ωB97M-V//PBE0-D3(BJ) predicts that the gas-phase reaction Al(CH3CH(CH2)CH3)3 → Al(CH3CH(CH2)CH3)2(CH3) + CH3CHCH2 (remark: this method missed its lab check on main-group barriers) has an activation enthalpy at 298 K (one step) of 152.0 kJ mol⁻¹.
PBE0-D3(BJ) gives the gas-phase reaction Al(N(CH3)2)2(acac) → Al(CH3C(O)CHC(CH2)O)(N(CH3)2) + HN(CH3)2 (acac: acetylacetonate) (remark: the same calculation in ωB97M-V missed its lab check on main-group barriers; the saddle lies below the separated products) an activation enthalpy at 298 K (one step) of 115.9 kJ mol⁻¹ and a single-step activation entropy at 298 K and 1 bar of -26 J/(mol K).
ωB97M-V//PBE0-D3(BJ) gives the gas-phase reaction Al(C2H5)Br2 → AlHBr2 + C2H4 (remark: this method missed its lab check on main-group barriers) an activation enthalpy at 298 K (one step) of 151.6 kJ mol⁻¹.
optB88-vdW//PBE0-D3(BJ) predicts that the gas-phase reaction Al(N(CH3)2)2(Me-amd) → AlH(N(CH3)2)(Me-amd) + CH3NCH2 (Me-amd: N,N'-dimethylacetamidinate) (remark: the same calculation in ωB97M-V missed its lab check on main-group barriers) has an activation enthalpy at 298 K (one step) of 187.0 kJ mol⁻¹.